DFT results

* glassy GeAsTe (atomic ratio Ge:As:Te = 27:19:54): r²SCAN+rVV10 (remark: a learned potential made the glass; its conductivities tend to be high) amorphous limit of thermal conductivity (Cahill–Pohl) at 300 K 0.27 W/(m K), Cahill–Pohl κ_min in the high-temperature limit 0.27 W/(m K), longitudinal sound velocity 2.34 km/s, S-wave velocity 1.28 km/s